Calculated properties

According to DFT (r2SCAN), aluminium monoxycarbide [P-6m2, #187] (remark: without LO-TO splitting) has a highest-frequency Γ mode without LO–TO splitting of 783 cm⁻¹.